Simulation summary

DFT-PBEsol gives the (110) surface of Ni-Rh-Cu-Al compound NiRhCuAl in Pmm2, No. 25 (6.4 Å thick layer) a density of states within about 0.2 eV of the Fermi level of 0.879 states/eV per atom.
PBE+D3(BJ) predicts that HfZrS3Te in Cm has a lattice constant a of 13.81 Å, a lattice constant b of 3.677 Å, a lattice constant c of 6.363 Å, a density of 5.705 g/cm³, a mean distance to the nearest neighbour of 2.587 Å and a β of the conventional cell of 117.2 °.
PBEsol+D3 predicts that a freestanding sheet of Bi3SbTe6 in Cm, No. 8 (thickness 1 layer) has an electron effective mass of 0.09 electron masses.
HSE06@PBE predicts that a freestanding sheet of bismuth sulfide in R-3m, No. 166 (thickness 1 layer) has a theoretical smallest direct gap of 2.049 eV. As measured, Bi2S3 (Pnma) has a smallest direct gap of 1.7 eV (electrodeposited film).
DFT (LDA) predicts that Zn substituting for Ga (next to 3 As and 1 Sb) in Ga3AsSb2 in P3m1, No. 156 (1 out of 12) has a substitution energy of 0.29 eV.
r²SCAN+D3(BJ) predicts that a freestanding sheet of rhombohedral bismuth selenide in R-3m, No. 166 (thickness 1 layer) has an ionization energy of 6.20 eV.
DFT-PBE predicts that the (101) surface of SrCo2Ge2 in I4/mmm (3.7 Å film) has a work function of 4.59 eV.
PBE+D3(BJ) predicts that a freestanding sheet of tetradymite-type Sb2SeTe2 (thickness 1 layer) has a mean distance to the nearest neighbour of 2.974 Å, a height between the outermost atoms of 7.075 Å and a lattice constant a of 4.155 Å.
RPBE predicts that the osmium platinum oxide OsPtO4 in Cmmm, No. 65 has a volume of 11.4 Å³ per atom.
DFT (r2SCAN) gives Cl substituting for O (site 2 of 4) in cadmium zinc oxide CdZn2O3 in R3, No. 146 (1 out of 12) a lattice constant a of 5.915 Å, a lattice constant c of 16.81 Å, a mean distance from the doped site to its 4 nearest neighbours of 2.588 Å and a change in volume per atom of 6.720 %.
PET-OMat-S (machine-learned potential) gives a neutral vacant Ge site (site 6 of 7) in Ge7S2SeTe4 in Cm, No. 8 (42-atom cell, μi = μi(pure element)) a formation energy of 0.03 eV.
HSE06@PBE predicts that the (110) surface of RbBr in Pm-3m (5.6 Å film) has an ionization energy of 6.10 eV.
DFT (r2SCAN) gives the (11-20) surface of gallium aluminum arsenide GaAlAs2 in R3m, No. 160 (6.0 Å thick layer) an electron affinity of 4.87 eV.
DFT-PBEsol predicts that a (101) slab of barium copper arsenide BaCu2As2 (thickness: approx. 8 Å, indexing: ordered cell, substitution: P for outermost As) has a work function of 4.36 eV.
DFT (LDA) gives the (100) surface of cobalt nickel silicide CoNiSi4 in Pmmn, No. 59 (3.8 Å thick layer) a work function of 4.88 eV.
DFT (r2SCAN) gives the (010) surface of hafnium tungsten oxide HfWO4 in Cmmm, No. 65 (13.9 Å thick layer) a work function of 3.24 eV.
PBE0@PBE gives a freestanding sheet of In2SeS in R3m, No. 160 (thickness 1 layer) a theoretical band gap of 3.15 eV.
PBE0@PBE predicts that GeSi5N8 in I-4, No. 82 has a theoretical widest gap near the Fermi level of 5.799 eV and a theoretical gap between filled and empty levels of 5.799 eV.
DFT-PBEsol predicts that a freestanding sheet of MoTaTe3Se (remark: doubtful) has a work function of 5.14 eV.
DFT-PBEsol predicts that the (110) surface of chromium titanium hafnium nitride CrTiHfN3 in I4mm, No. 107 (4.3 Å thick layer) has a work function of 2.75 eV.
HSE06@PBE predicts that the (11-20) surface of Zn2STe in P3m1, No. 156 (6.1 Å thick layer) has a theoretical band gap of 2.96 eV. In the lab, bulk ZnS0.5Te0.5 (alloy) shows a band gap of 2.36 eV.
rev-vdW-DF2 predicts that the (11-20) surface of NbZrCN in R3m, No. 160 (6.4 Å thick layer) has a work function of 3.71 eV.
rev-vdW-DF2 predicts that the copper chromium telluride CuCrTe2 in P-4m2, No. 115 has a density of states within about 0.2 eV of the Fermi level of 0.585 states/eV per atom, a mean Fermi velocity of 3.248 10⁵ m/s, a spin polarisation near the Fermi level of 99.87 % and a largest spin moment on one atom of 3.006 μB.
DFT (r2SCAN) gives Sn substituting for In (site 3 of 3) in In5P3As2 in Cm, No. 8 (1 out of 15) (remark: doubtful) a substitution energy of 1.34 eV.
DFT-PBE predicts that P substituting for O (site 1 of 3) in potassium lanthanum titanium oxide KLaTi2O6 in Amm2, No. 38 (8.33% P-doped) (remark: doubtful: the moment doesn't fit the electron count, so bands are partly filled on this k-mesh) has a net spin moment of the cell of 0.890 μB and a largest spin moment on one atom of 0.301 μB.
HSE03 gives Br substituting for S (6-fold site) in a sheet of GeBi2S2Te2 (1 out of 8) (remark: doubtful: the step to a band edge, which was taken from another method's bands, may not hold here) a work function of 4.73 eV.
DFT (r2SCAN) predicts that a freestanding sheet of PtSeTe has a theoretical band gap of 1.16 eV.
DFT (LDA) gives a neutral vacant Ti site in TiSi2O6 in C222, No. 21 (36-atom supercell) a net spin moment of the cell of 4 μB and a largest spin moment on one atom of 0.909 μB.
HSE06@PBE predicts that the (11-20) surface of AlInPSb in R3m, No. 160 (8.5 Å thick layer) has an electron affinity of 3.69 eV.
DFT-PBE gives the (11-20) surface of hafnium zirconium nitride HfZrN2 in P-6m2, No. 187 (9.4 Å thick layer) (remark: doubtful: it includes the strain energy of another functional's geometry) a surface energy of 2.50 J/m².
DFT-PBE gives the (110) surface of Ni-Cu-Al compound NiCuAl2 in P4/mmm, No. 123 (6.2 Å thick layer) a work function of 4.63 eV.
SevenNet-l3i5 (machine-learned potential) gives a neutral vacant Si site (site 3 of 14) in GeSi14C in P3m1, No. 156 (48-atom cell, μi = μi(pure element)) (remark: doubtful) a formation energy of 2.04 eV.